DFT results

We ran transition-state theory on rev-vdW-DF2//r2SCAN+rVV10 on the reaction [C6H5N]H* + Ta(NMe2)5 → [C6H5N]Ta(NMe2)4* + HNMe2 (Ta(NMe2)5 = pentakis(dimethylamido)tantalum) at a full inhibitor layer of aniline (bound by aniline → C6H6N* + ½ H2; 1.9 per nm²) on clean (0001) facet of Ru (A = 1.57 nm², P = 10 Pa) (remark: not checked against measurements; with estimated vibrations) and found that its log10 of the net rate per site in s⁻¹ at 150 °C, for this reaction in the absence of competing ones is -8.6, its log10 of the net rate per site in s⁻¹ at 250 °C, for this reaction in the absence of competing ones is -8.3 and its log10 of the net rate per site in s⁻¹ at 350 °C, for this reaction in the absence of competing ones is -8.0.
When the reaction [C7H17NO2Si]H* + MoO2Cl2 → [C7H17NO2Si]MoO2Cl* + HCl at a full inhibitor layer of (3-aminopropyl)triethoxysilane (bound by APTES + H* → SiC7H18NO2* + C2H6O; 1.4 per nm²) on amorphous SiO2 with 4.1 OH per nm² (1.45 nm² cell, gas at 10 Pa) is calculated with transition-state theory on optB88-vdW//r2SCAN+rVV10 (remark: not checked against measurements; one patch of a glass that a learned potential made; the slab has a lower form; with estimated vibrations), the log10 of the net rate per site in s⁻¹ at 250 °C, for this reaction in the absence of competing ones is -2.9, the log10 of the net rate per site in s⁻¹ at 400 °C, for this reaction in the absence of competing ones is -2.3 and the log10 of the net rate per site in s⁻¹ at 550 °C, for this reaction in the absence of competing ones is -1.8.
When the reaction Mo(CO)5* + H2 → Mo(CO)5(H2) (which leaves the surface) on amorphous Si3N4 with 4.3 NH2 and 4.3 NH per nm², carrying the product of Mo(CO)6 → Mo(CO)5* + CO (A = 1.16 nm², P = 10 Pa) is calculated with transition-state theory on rev-vdW-DF2//r2SCAN+rVV10 (remark: not checked against measurements; its edge-sharing tetrahedra may be unusually reactive; one patch of a glass that a learned potential made; the slab has a lower form), the log10 of the net rate per site in s⁻¹ at 150 °C, for this reaction in the absence of competing ones is -7.8, the log10 of the net rate per site in s⁻¹ at 250 °C, for this reaction in the absence of competing ones is -5.6, the log10 of the net rate per site in s⁻¹ at 350 °C, for this reaction in the absence of competing ones is -4.0 and the log10 of the net rate per site in s⁻¹ at 450 °C, for this reaction in the absence of competing ones is -2.9.
We ran transition-state theory on r2SCAN+rVV10 on the reaction O-H* + GaMe3 → O-GaMe2* + CH4 (GaMe3 = trimethylgallium) on amorphous Al₂O₃ with 7.2 OH/nm² (A = 1.11 nm², P = 10 Pa) (remark: this method missed its lab check on sticking probabilities; includes a surface proton's move; one patch of a glass that a learned potential made; the slab has a lower form) and found that its log10 of the net rate per site in s⁻¹ at 150 °C, for this reaction in the absence of competing ones is 4.4, its log10 of the net rate per site in s⁻¹ at 250 °C, for this reaction in the absence of competing ones is 4.3, its log10 of the net rate per site in s⁻¹ at 350 °C, for this reaction in the absence of competing ones is 4.3 and its log10 of the net rate per site in s⁻¹ at 450 °C, for this reaction in the absence of competing ones is 4.2.